First-principles data

PET-OMat-S (machine-learned potential) gives InAl2PAs2 [Immm] a Hill shear modulus of 36.53 GPa, a polycrystalline Young's modulus (Hill) of 94.26 GPa, a νH of 0.290, a polycrystalline longitudinal sound velocity of 4.985 km/s, a transverse wave speed cT in a polycrystalline solid of 2.710 km/s and an elastic-constant Debye temperature TD of 334.7 K.